| compound | symmetry | case | method | result |
|---|---|---|---|---|
| In₂GaAl₃Sb₆ | No. 115 | - | DFT (PBEsol) | electron band mass 0.04 mₑ |
| Cu₂ZnPbSe₄ | No. 82 | P = 4 GPa | DFT (PBEsol) | lowest optical phonon frequency at Γ (imaginary shown as negative) 48.17 cm⁻¹ |